Computed values

formula & symmetry & theory & result \\
\hline
BeGeP₂ & I4̄2d & r2SCAN meta-GGA & energy separation ΔE to the next valence band 0.00 eV \\
BaAgIn & C2/m & r2SCAN meta-GGA & stiffness coefficient c46 4.3 GPa \\
Rb2PtI2Br4 & I4/mmm & HSE06 hybrid DFT & calculated band-gap energy 1.39 eV \\
FeZr₃Si₃ & C2/m & r2SCAN meta-GGA & largest sphere-integrated spin magnetisation 1.88 μ_B \\
Rb₃LaP₂O₈ & P3̄m1 & r2SCAN+SOC & r2SCAN-calculated gap including spin-orbit effects 5.32 eV \\
ordered Ba₀.₈Sr₀.₂Mg & P4/mmm & r2SCAN meta-GGA & unscreened Drude plasma energy 3.57 eV; lowest principal unscreened plasma frequency 3.18 eV; ħω of the lowest plasmon 8.56 eV; negative of the ratio of the real to the imaginary part of the permittivity at 633 nm 0.14; solar energy absorption of an opaque layer 40 %; luminous transmittance of a 10 nm thick film 35 % \\
IrUB₃ & P6₃/mmc & r2SCAN meta-GGA & mean net atomic charge of U from Bader analysis 1.82 e; mean net atomic charge of Ir from Bader analysis -0.48 e; mean net atomic charge of B from Bader analysis -0.45 e \\
PdHgSe₂ & C2/m & r2SCAN+rVV10 & CBM effective mass 0.28 m_0 \\